Calculated properties

Formula & System & Functional & Remark & Result \\
\hline
thermal ALD of TiSi2 on Si/Ti-terminated C54-TiSi2(131) (axes a < b < c) from Ti(CH3)2Cp2, then SiH2Cl2 & doses: 10 Pa for 2 s then 100 Pa for 10 s, with 5 s purges & a mean-field microkinetic model on rev-vdW-DF2 (worse than guessing on published processes) & this model missed its lab check; the model has no sink for the precursor's carbon, so any that stays limits growth; saturation is unsure, as dense layers rebuild the surface; no growth of TiSi2, with solid C favoured; that may be false, as this functional puts deposition too far uphill; not yet steady & net growth per cycle of silicon at a deposition temperature of 300 °C 0.00 atoms/nm²; net growth per cycle of titanium at a deposition temperature of 300 °C 0.00 atoms/nm² \\
thermal ALD of RuSi on Ru/Si-terminated CsCl-type RuSi(110) from Ru(acac)2(CO)2, then SiH4 & doses: 10 Pa for 2 s then 100 Pa for 10 s, with 5 s purges, acac: acetylacetonate & a mean-field microkinetic model on r2SCAN+rVV10//rev-vdW-DF2 (worse than guessing on published processes) & this model missed its lab check; the model has no sink for the precursor's carbon, so any that stays limits growth; saturation is unsure, as dense layers rebuild the surface; no growth of RuSi, with solid SiO2 favoured; that may be false, as this functional puts deposition too far uphill & net growth per cycle of silicon at a deposition temperature of 100 °C 0.0062 atoms/nm² \\
thermal ALD of ZrSi2 on Si-terminated ZrSi2(021) (axes c < a < b) from Zr(CH3)2Cp2, then SiH2Cl2 & doses: 10 Pa for 2 s then 100 Pa for 10 s, with 5 s purges & a mean-field microkinetic model on optB88-vdW//rev-vdW-DF2 (worse than guessing on published processes) & this model missed its lab check; the model has no sink for the precursor's carbon, so any that stays limits growth; some by-products' volatility is assumed; no growth of ZrSi2, with solid SiC favoured; that may be false, as this functional puts deposition too far uphill & net growth per cycle of silicon at a deposition temperature of 100 °C 0.00 atoms/nm²; net growth per cycle of zirconium at a deposition temperature of 100 °C 0.00 atoms/nm²; net growth per cycle of silicon at a deposition temperature of 200 °C 0.00 atoms/nm²; net growth per cycle of zirconium at a deposition temperature of 200 °C 0.00 atoms/nm²; net growth per cycle of silicon at a deposition temperature of 400 °C 0.0060 atoms/nm²; net growth per cycle of zirconium at a deposition temperature of 400 °C 0.00 atoms/nm² \\
thermal ALD of TiSi onto the Si-terminated TiSi(210) substrate (b < c < a axis convention) from Ti(N(CH$_{3}$)$_{2}$)4, then SiH$_{3}$N(CH$_{3}$)$_{2}$ & doses: 10 Pa for 2 s then 100 Pa for 10 s, with 5 s purges & a mean-field microkinetic model on optB88-vdW//rev-vdW-DF2 (worse than guessing on published processes) & this model missed its lab check; growth from the precursor alone may be false; the model has no sink for the precursor's carbon, so any that stays limits growth; saturation is unsure, as dense layers rebuild the surface; no growth of TiSi, with solid C favoured; that may be false, as this functional puts deposition too far uphill & net growth per cycle of silicon at a deposition temperature of 100 °C 0.00 atoms/nm²; net growth per cycle of titanium at a deposition temperature of 100 °C 0.00 atoms/nm² \\
Ti$_{5}$Si$_{3}$ thermal ALD (Ti(CH$_{3}$CH(CH$_{3}$)O)4 pulse, then SiH$_{3}$N(CH$_{3}$)$_{2}$ pulse) on the Si/Ti-terminated (0001) face of Ti$_{5}$Si$_{3}$ & doses: 10 Pa for 2 s then 100 Pa for 10 s, with 5 s purges & a mean-field microkinetic model on rev-vdW-DF2 (worse than guessing on published processes) & this model missed its lab check; the model has no sink for the precursor's carbon, so any that stays limits growth; no growth of Ti5Si3, with solid SiO2 favoured; that may be false, as this functional puts deposition too far uphill; not yet steady & net growth per cycle of silicon at a deposition temperature of 200 °C 0.00 atoms/nm²; net growth per cycle of titanium at a deposition temperature of 200 °C 0.00 atoms/nm² \\